{"formula": "intermetallic Pd₂CuIn", "sg": "P4/mmm", "xc": "BLYP", "formation energy [eV per atom]": -0.31}
{"formula": "TlLaF4", "sg": "P4/mmm", "xc": "AM05", "formation energy [eV per atom]": -3.29}
{"formula": "intermetallic NbAu₃", "sg": "Pmmn", "xc": "r2SCAN", "formation energy [eV per atom]": -0.08}
{"formula": "intermetallic NbPt₄", "sg": "I4/m", "xc": "SevenNet-l3i5 (machine-learned potential)", "formation energy [eV per atom]": -0.60}
{"formula": "strontium cadmium iodide Sr₂CdI₆", "sg": "C2/m", "xc": "r2SCAN+rVV10", "formation energy [eV per atom]": -1.77}
{"formula": "Mg₂Sc₆BO", "sg": "Fm3̄m", "xc": "MS0", "formation energy [eV per atom]": -0.74}
{"formula": "lutetium indium selenide LuInSe₂", "sg": "R3m", "xc": "WC", "remark": "doubtful: it includes the strain energy of another functional's geometry", "formation energy [eV per atom]": -1.21}
{"formula": "nickel copper telluride NiCuTe", "sg": "F4̄3m", "xc": "LDA", "formation energy [eV per atom]": -0.11}
{"formula": "CaLaNO", "sg": "R3m", "xc": "SCAN+rVV10", "formation energy [eV per atom]": -2.43}
{"formula": "HfTiMn4", "sg": "F-43m", "xc": "AM05", "formation energy [eV per atom]": -0.30}
{"formula": "magnesium zinc nitride Mg₂ZnN₂", "sg": "C2/m", "xc": "HSE06", "formation energy [eV per atom]": -0.48}
{"formula": "silver silicide Ag₄Si", "sg": "I4̄2m", "xc": "PET-OMat-S (machine-learned potential)", "formation energy [eV per atom]": 0.09}
{"formula": "AgBC4N4", "sg": "P-43m", "xc": "r2SCAN+D3(BJ)", "formation energy [eV per atom]": 0.28}
{"formula": "Lu₂Ni₂GeSi", "sg": "P6̄m2", "xc": "PBEsol", "formation energy [eV per atom]": -0.80}
{"formula": "CdGaSbSe", "sg": "R3m", "xc": "HSE06", "formation energy [eV per atom]": -0.49}
{"formula": "intermetallic Pt₂PdGa", "sg": "Fmmm", "xc": "MACE-MPA-0 (machine-learned potential)", "formation energy [eV per atom]": -0.47}
{"formula": "Nb6WPt", "sg": "I4/mmm", "xc": "MACE-MPA-0 (machine-learned potential)", "formation energy [eV per atom]": -0.16}
{"formula": "intermetallic Ba₄MgCdBi₄", "sg": "Cm", "xc": "PBEsol", "formation energy [eV per atom]": -0.82}
{"formula": "yttrium copper rhodium carbide YCuRh₂C", "sg": "P4/mmm", "xc": "r2SCAN+D3(BJ)-ATM", "formation energy [eV per atom]": -0.27}
{"formula": "Nb2Ru", "sg": "P4/mmm", "xc": "PBEsol", "formation energy [eV per atom]": -0.17}
{"formula": "CuAgHgSnSe₂Te₂", "sg": "C2", "xc": "r2SCAN", "formation energy [eV per atom]": -0.24}
{"formula": "AlSBr", "sg": "Pmn2₁", "xc": "BEEF-vdW", "formation energy [eV per atom]": -1.25}
{"formula": "francium silver indium chloride Fr₂AgInCl₆", "sg": "Fm3̄m", "xc": "PBEsol", "formation energy [eV per atom]": -1.42}
{"formula": "Sr₂Pb₄Sb₃As", "sg": "Cm", "xc": "LAK", "remark": "doubtful: it includes the strain energy of another functional's geometry", "formation energy [eV per atom]": -0.55}
{"formula": "intermetallic TiIrCoAl", "sg": "F4̄3m", "xc": "r2SCAN", "formation energy [eV per atom]": -0.91}
{"formula": "intermetallic TaMo₃", "sg": "P2/m", "xc": "LDA", "formation energy [eV per atom]": -0.11}
{"formula": "magnesium indium gallium oxide MgIn₃Ga₂O₈", "sg": "Imm2", "xc": "BLYP", "remark": "doubtful: it includes the strain energy of another functional's geometry", "formation energy [eV per atom]": -1.75}
{"formula": "intermetallic Nb₂CoPd₃", "sg": "C2", "xc": "RPA@PBEsol", "remark": "doubtful: it includes the strain energy of another functional's geometry", "formation energy [eV per atom]": -0.31}
{"formula": "ordered Mg₀.₅Hg₀.₅S", "sg": "Pmc2₁", "xc": "PBEsol", "formation energy [eV per atom]": -0.79}
{"formula": "Ta3W4Mo", "sg": "Pmm2", "xc": "WC", "remark": "doubtful: it includes the strain energy of another functional's geometry", "formation energy [eV per atom]": 0.08}
{"formula": "intermetallic TiOsIrAl", "sg": "F4̄3m", "xc": "r2SCAN", "formation energy [eV per atom]": -1.00}
{"formula": "erbium platinum phosphide ErPtP", "sg": "F4̄3m", "xc": "PBEsol", "formation energy [eV per atom]": -0.96}